HSE06 gives Fe$_{\mathrm{Si}}$ in tetragonal SiS$_2$ (12.5% Fe) a lattice parameter a of 5.651 Å, a c of 8.576 Å, an average distance from the dopant site to its 4 nearest neighbors of 2.218 Å and a relative change in volume per atom of 0.980 %.
MACE-MPA-0+D3(BJ) (machine-learned potential) predicts that Sr2ZnO2I2 [I4/mmm] has a K$_0$ of 35 GPa.
HSE06 predicts that GaAl3P2As2 [Amm2] has a calculated bandgap energy of 1.91 eV.
r2SCAN gives a neutral O vacancy (site 1 of 4) in V3NiO8 [C2] (24-atom cell) a N(E) within ~0.4 eV of E$_F$ of 0.259 states/eV per atom, a DOS spin polarization near E$_F$ of -37.76 %, a total spin magnetic moment of the cell of 3.844 Bohr magnetons and a maximum atom-resolved spin moment of 1.546 Bohr magnetons.
HISS gives MoTa$_2$HfC$_3$ [#160] a N(E) within ~0.4 eV of E$_F$ of 0.158 states/eV per atom.
PBEsol predicts that a neutral Li interstitial in UOSe [P4/nmm] (24-atom cell, from the pure elements) has a defect formation energy of 0.10 eV.
r2SCAN predicts that Sn$_2$Au$_2$Sr [#11] has a smallest interatomic separation of 2.686 Å.
HSE06 predicts that NaCl-type InSe has a N(E) within ~0.4 eV of E$_F$ of 0.398 states/eV per atom.
PBEsol+D3(BJ) predicts that PbK$_2$SeTe [#11] has a calculated bandgap energy of 1.04 eV.
r2SCAN+D3(BJ) gives a (001)-oriented Ca$_2$NF surface [#227] (12.3 Å film) a specific surface energy of 0.88 J/m^2.
LDA gives a (110)-oriented TaGaO$_4$ surface [#30] (8.5 Å film) an electron affinity (EA) of 5.29 eV.
r2SCAN gives Ni$_6$Au$_5$PdCo$_2$ [#5] (remark: doubtful: it includes the strain energy of another functional's geometry) an energy of mixing ΔE$_{mix}$ (reference states: CoPd$_3$Ni$_3$ and CoAu$_3$Ni$_3$, both in space group Imm2) of -5.187 meV per atom.